Simulation summary

1. orthorhombic TiZr2MoB8 (Pmmm): GGA-PBEsol cell volume per atom 9.2 A^3/atom